First-principles data

[HSE06] Zn6Se5Te [#164] (remark: doubtful: it includes the strain energy of another functional's geometry): energy of formation = -0.5 eV/atom
[HSE06] CaMnAl6 [P4/mmm] (remark: doubtful): energy of formation = -0.1 eV/atom
[SevenNet-l3i5 (machine-learned potential)] MnPtGe [P63/mmc]: energy of formation = -0.3 eV/atom
[PBEsol] Hg3Au4 [#71]: energy of formation = 0.0 eV/atom
[r2SCAN] TaSr4SbN2O6 [#38]: energy of formation = -2.5 eV/atom
[RPA@PBEsol] GaNi2Co [#123] (remark: doubtful: it includes the strain energy of another functional's geometry): energy of formation = -0.2 eV/atom
[r2SCAN+SOC] ZnPtSr2 [#160] (remark: doubtful: it includes the strain energy of another functional's geometry): energy of formation = -0.6 eV/atom
[PBEsol] Na2CdCl4 [C2/m]: energy of formation = -1.5 eV/atom
[PBEsol] InCs2Cl5 [#123]: energy of formation = -1.7 eV/atom
[optB86b-vdW] Al2CoRh2 [#139] (remark: doubtful: it includes the strain energy of another functional's geometry): energy of formation = -0.4 eV/atom
[r2SCAN+D3(BJ)] Zr3Br2Cl4 [#156]: energy of formation = -1.9 eV/atom
[WC] CaMgSn2P4 [I-4] (remark: doubtful: it includes the strain energy of another functional's geometry): energy of formation = -0.4 eV/atom
[PBEsol] Pt2BaP [#141]: energy of formation = -0.9 eV/atom
[optB88-vdW] Mo2ZrSe8 [#164]: energy of formation = -0.4 eV/atom
[r2SCAN+rVV10] Pd4Nb3Si4 [#71]: energy of formation = -0.6 eV/atom
[LDA] CuCo2VZr2 [#11] (remark: doubtful: it includes the strain energy of another functional's geometry): energy of formation = -0.3 eV/atom
[WC] WSr3O6 [#12] (remark: doubtful: it includes the strain energy of another functional's geometry): energy of formation = -2.8 eV/atom
[PET-OMat-S (machine-learned potential)] Hf3B2 [#127]: energy of formation = -0.4 eV/atom
[SG4] Ti3Al7 [C2/m]: energy of formation = -0.4 eV/atom
[HSE06] V4NO [#109] (remark: doubtful: it includes the strain energy of another functional's geometry): energy of formation = -1.1 eV/atom
[r2SCAN] HfAg3KTe4 [#215]: energy of formation = -0.6 eV/atom
[r2SCAN] SnAlNi [#216]: energy of formation = -0.4 eV/atom
[WC] MnLiSb [#129] (remark: not the ground state; doubtful: it includes the strain energy of another functional's geometry): energy of formation = 0.0 eV/atom
[PBEsol] Nb4Si3 [#139]: energy of formation = -0.5 eV/atom
[r2SCAN] VPbO3 [#123]: energy of formation = -2.1 eV/atom
[WC] NbBiBa2O6 [#12]: energy of formation = -2.7 eV/atom
[PBEsol] Hf3Nb3Ir2 [Pmm2]: energy of formation = -0.5 eV/atom
[PET-OMat-S (machine-learned potential)] CaPd2SiP [I4mm]: energy of formation = -0.9 eV/atom
[OFR2] TaZrHfSe6 [#156] (remark: doubtful: it includes the strain energy of another functional's geometry): energy of formation = -1.2 eV/atom
[PET-MAD-S 1.6 (machine-learned potential)] Ga2ZnPo4 [#39]: energy of formation = -0.3 eV/atom
[HSE06] AgPdZr [#107]: energy of formation = -0.5 eV/atom
[PBEsol] RuIrScB2 [#119]: energy of formation = -0.6 eV/atom